Simulation summary

Task: estimate the LAK result for Al7BSb8 (space group Imm2).
Answer: directional harmonic mean hole mass ⟨1/m<sub>h</sub>*⟩⁻¹ 0.269 m0

Task: estimate the HLE16 result for CaH<sub>2</sub>PbO<sub>2</sub>Br<sub>2</sub> (space group Cm, No. 8) (remark: doubtful).
Answer: directional harmonic mean hole mass ⟨1/m<sub>h</sub>*⟩⁻¹ 2.835 m0

Task: estimate the r2SCAN+D3(BJ) result for a sheet of ScSbSeTe2 (space group C2/m) (2 layers).
Answer: directional harmonic mean hole mass ⟨1/m<sub>h</sub>*⟩⁻¹ 3.954 m0

Q: What does r2SCAN+D3(BJ) give for a freestanding sheet of InAgP<sub>2</sub>Se<sub>6</sub> (space group P-31c, No. 163) (2-layer stack)?
A: The directional harmonic mean hole mass ⟨1/m<sub>h</sub>*⟩⁻¹ is 0.599 m0.